OH-bearing a-Al2O3 + 7.2 HF(ads)/nm² in a rearranged geometry, 1.11 nm² cell by r2SCAN+rVV10 (remark: a rebuilt layer, which a real surface needn't reach; from a provisional projection; one patch of a glass that a learned potential made) → initial mean ICOHP of intact O–Al backbonds, surface O later bonded to 1 added H -5.38 eV, final-state average ICOHP of the unbroken back bonds to Al of surface O atoms having 1 added H neighbours -5.46 eV
initially bare NiAl(110), after adsorbing 17.3 H per nm², 0.92 nm² cell by r2SCAN+rVV10 (remark: from a provisional projection) → initial mean ICOHP of intact Ni–Al backbonds, surface Ni later bonded to 3 added H -1.56 eV, final-state average ICOHP of the unbroken back bonds to Al of surface Ni atoms having 3 added H neighbours -1.11 eV
H-adsorbed Al(100) (θ = 6.3 H/nm², initially adsorbate-free surface), 1.27 nm² cell by r2SCAN+rVV10 (remark: from a provisional projection) → pre-modification mean ICOHP of the Al-Al back bonds that survive, at surface Al that becomes bonded to 1 added H -2.06 eV, final-state average ICOHP of the unbroken back bonds to Al of surface Al atoms having 1 added H neighbors -1.93 eV
initially bare RuAl(110), after adsorbing 8.0 N per nm², 1.00 nm² cell by r2SCAN+rVV10 (remark: from a provisional projection; r2SCAN+rVV10's magnetism here may be an artefact; this coverage is unstable against its neighbours, or a lower structure was missed) → initial mean ICOHP of intact Ru–Al backbonds, surface Ru later bonded to 2 added N -1.94 eV, final-state average ICOHP of the unbroken back bonds to Al of surface Ru atoms having 2 added N neighbours -1.36 eV